First-principles data

With the free ion's multiplets, we obtain for Ga₆Np [P4/nbm, #125] an effective magnetic moment of the free f ion at room temperature of 2.9 Bohr magnetons.